compound; symmetry; system; theory; calculated band gap [eV]
ordered Mg0.5Cd0.5S; P-4m2; -; B3LYP; 3.4
La2CCl2; P-3m1; -; HISS; 1.4
ordered Ga0.5Al0.5BN2; Amm2; +0.8% biaxial strain in the (001) plane; DD-PBE0; 4.7
BaNi2Al2; C2/m; -; HSE06 hybrid DFT; 0.0
epsilon-Au3In; -; -; HSE06 hybrid DFT; 0.0
Ba2AuP; Fm-3m; -; r2SCAN+D3(BJ); 0.9
La2N; P4/mmm; -; TM; 0.0
CsHF; C2/m; +1.5% uniaxial strain along [100], other dimensions held; HSE06 hybrid DFT; 7.3
Sn2ZrS3Te3; P3m1; -; optB88-vdW; 0.0
CdSnS3; R-3; -; HSE06+D3(BJ); 1.7
BaPd2Sn; R-3m; on the lattice of BaRh2Sn; r2SCAN+D3(BJ)-ATM; 0.0
CdGe2As2; R-3m; -; HSE06 hybrid DFT; 0.0